Simulation summary

With r2SCAN, we obtain for zinc monoselenide (Fm-3m, #225) a plasma energy of 2.40 eV, a root-mean-square Fermi velocity of 3.98 ×10⁵ m/s and an interconnect figure of merit ρλ of 43.2 ×10⁻¹⁶ Ω m².